First-principles data

At the GGA-PBEsol level, chalcopyrite Ga₀.₅Al₀.₅N (-2.25% biaxial strain in the (001) plane, other dimensions held) shows an energy relative to the unstrained cell of 16.52 meV/atom and a mean in-plane stress, positive in tension of -10.68 GPa.

At the GGA-PBEsol level, GaAlAsSb (space group Pmc2₁) shows a lowest optical phonon at the zone centre (negative if imaginary) of 45.58 cm⁻¹.